EAM (force field) run on Ta3Fe (Fm-3m) finished: cell volume per atom = 16 A^3/atom
PBE+D3(BJ) run on In8TeSSe6 (Cm, No. 8) finished: unit-cell parameter a = 34.13 Å, length of lattice vector b = 4.056 Å, c-axis lattice parameter = 7.014 Å